Task: estimate the revPBE result for ordered In0.5Al0.5N (space group #166).
Answer: mean electron mass 0.19 m_e

Q: What does DFT (LDA) give for 3C-SiC (space group #216) (at 6 gigapascals)?
A: The mean electron mass is 0.29 m_e.
Experiment gives SiC (3C, F-43m) at ambient pressure an electron mass of 0.32 m_e (conductivity).

Task: estimate the DFT-PBEsol result for ordered Cs0.75Na0.25Cl (space group #221).
Answer: mean electron mass 0.48 m_e

Task: estimate the WC result for cubic Rb2Se.
Answer: mean electron mass 0.32 m_e

Q: What does DFT-PBEsol give for InAlP2 (space group P-4m2)?
A: The mean electron mass is 0.33 m_e.

Q: What does TPSS give for magnesite (MgCO3) (space group R-3c) (+0.5% biaxial strain in the (0001) plane)?
A: The mean electron mass is 1.19 m_e.

Task: estimate the revPBE+D3(BJ) result for CaAlSiH (space group P3m1) (-3% biaxial strain in the (0001) plane).
Answer: mean electron mass 0.34 m_e

Task: estimate the SCAN result for T2-MgAl2C2 (biaxial ε∥ = -1.6%, (11-20) plane).
Answer: mean electron mass 0.36 m_e